Simulation summary

Crystal & Space group & Theory & Result \\
\hline
BiAsTeSe2 & R3m & r2SCAN+rVV10 & shear modulus 22.4 GPa; Young's modulus 55.3 GPa; Poisson ratio 0.24; density 6.81 g/cm³; hydrostatic bulk modulus 31.1 GPa; universal anisotropy index 1.8 \\
praseodymium oxide bromide (PrOBr) & #129 & r²SCAN & electron mass (in the ab plane) 0.99 m_e; electron mass (along c) 0.87 m_e \\